Q: What does GGA-PBE give for Ti2TaNbSi8 [C222] (remark: doubtful: it includes the strain energy of another functional's geometry)?
A: The mixing energy relative to TiNbSi<sub>4</sub> and TiTaSi<sub>4</sub> in the F222 structure is -0.050 meV/atom.